First-principles data

V$_{2}$Cu$_{3}$Zn in P4/mmm by PET-OMAD-S (machine-learned potential) => bulk modulus K 156 GPa
K$_{2}$CdSiSe$_{4}$ in I$\bar{4}$2m by DFT-HSE06 => calculated band gap E$_{g}$ 3.3 eV
ZnIn$_{2}$HfO$_{6}$ in R3 by MACE-MPA-0 (machine-learned potential) => min. optical phonon freq. at Γ (imag. as negative) 100.4 1/cm
KNa$_{2}$POS$_{3}$ in Cm, at 1 GPa by DFT-HSE06 => calculated band gap E$_{g}$ 4.4 eV
chalcopyrite cadmium germanium phosphide by DFT-PBEsol (remark: without LO-TO splitting) => maximum zone-center phonon frequency (no LO-TO splitting) 378 1/cm
Ga4BAs5 in R3m, -1% uniaxial strain along [11-20] by MACE-MPA-0 (machine-learned potential) (remark: without LO-TO splitting) => maximum zone-center phonon frequency (no LO-TO splitting) 425 1/cm
PdAgC2 in R-3m by MACE-MPA-0 (machine-learned potential) (remark: doubtful: it relaxed to a cell whose proportions differ from the given one's by over 8%; without LO-TO splitting) => maximum zone-center phonon frequency (no LO-TO splitting) 523 1/cm
MoRu$_{2}$ in I4/mmm by HISS+SOC => calculated band gap E$_{g}$ 0.0 eV
Rb$_{2}$PbCd$_{2}$S$_{4}$ in C2/m by DFT-r2SCAN => min. optical phonon freq. at Γ (imag. as negative) 30.94 1/cm
Pb$_{2}$HgSSe$_{2}$ in P3m1 by WC (remark: doubtful) => hole eff. mass (directional harmonic avg.) 0.201 m₀
CuTlSe$_{2}$ in P$\bar{4}$m2 by DFT-r2SCAN => C$_{44}$ 26.77 GPa, Poisson's ratio (Hill) 0.350, polycrystalline longitudinal sound velocity 3.373 km/s, isotropic aggregate V$_{S}$ 1.622 km/s, Debye temperature from elastic constants 183.9 K
RhCu5 in Cmmm by DFT-HSE06 => near-Fermi-level density of states (DOS, window half-width ≈ 0.2 eV) 0.273 states/eV per atom, Hill-averaged shear modulus G$_{H}$ 46.88 GPa, VRH Young's modulus 127.3 GPa, Poisson's ratio (Hill) 0.357, polycrystalline longitudinal sound velocity 4.720 km/s, isotropic aggregate V$_{S}$ 2.224 km/s